DFT results

DFT (LDA) predicts that FeCu3 [I4/mmm] (remark: doubtful: it includes the strain energy of another functional's geometry) has a formation energy of 0.21 eV per atom.

DFT (PBEsol) gives hexagonal Ti2Sn [P63/mmc] a N(E) within ~0.2 eV of EF of 0.604 states/eV per atom, a G_Hill of 64.81 GPa, a Young's modulus (Voigt–Reuss–Hill average) of 165.9 GPa, an elastic tensor component C11 of 225.7 GPa, an elastic tensor component C12 of 111.3 GPa and an elastic tensor component C13 of 46.75 GPa.

DFT (r2SCAN) gives KCuH3 [I4/mmm] a calculated energy gap of 0.53 eV.

DFT (r2SCAN) gives tetragonal CuAuInAlTe4 [I-4] ((110)-plane biaxial strain: -0.8%) an atomic volume of 29.9 Å³ per atom.

TPSS gives PbRhO3 [P63/mmc] (on the lattice of BaRhO3) (remark: doubtful) a k (193 nm) of 1.988.

PBEsol0 predicts that CaZnSe2 [I-42d] has a calculated direct band gap of 3.224 eV.

DFT (PBEsol) gives tetragonal MnFeSi4 [P4/mmm] a spin polarization around the Fermi energy of -22.97 %.

MACE-MPA-0 (machine-learned potential) predicts that monoclinic K4NiPdSe4 [C2/m] has a bulk elastic modulus of 25 GPa.